| crystal | symmetry | theory | result | experiment |
|---|---|---|---|---|
| tetragonal Al2GeZr | #139 | DFT (r2SCAN) | ρ_calc 5.23 g/cm3; formation energy ΔEcp relative to the most competing phases 36 meV atom⁻¹; cohesive energy 4.66 eV atom⁻¹; Fermi-level density of states 0.40 per eV per atom | - |
| Y2CuPaO6 | R-3m | DFT (r2SCAN) | ρ_calc 6.63 g/cm3; formation energy ΔEcp relative to the most competing phases 46 meV atom⁻¹; cohesive energy 6.95 eV atom⁻¹ | - |
| Ca7PbTe8F48 | R3m | r2SCAN0 | ρ_calc 3.30 g/cm3 | - |
| cubic Bi3GdO6 | #206 | DFT (r2SCAN) | ρ_calc 8.73 g/cm3; cohesive energy 4.61 eV atom⁻¹ | - |
| tetragonal Ag32F39ILi8 | #75 | DFT (r2SCAN) | ρ_calc 6.77 g/cm3; formation energy ΔEcp relative to the most competing phases 33 meV atom⁻¹; cohesive energy 3.26 eV atom⁻¹ | - |
| Cu15Sb4BSe20 | I-4 | DFT (r2SCAN) | ρ_calc 5.80 g/cm3; formation energy ΔEcp relative to the most competing phases 5 meV atom⁻¹; cohesive energy 3.36 eV atom⁻¹; Fermi-level density of states 0.31 per eV per atom | - |
| PdAs3 | Im-3 | DFT (PBEsol) | ρ_calc 6.84 g/cm3; formation energy ΔEcp relative to the most competing phases 46 meV atom⁻¹; Fermi-level density of states 0.56 per eV per atom | - |
| cubic O3Te | #204 | r2SCAN+rVV10 | ρ_calc 6.11 g/cm3; formation energy ΔEcp relative to the most competing phases 49 meV atom⁻¹; cohesive energy 3.72 eV atom⁻¹ | O3Te (α): density = 5.07 g/cm³ |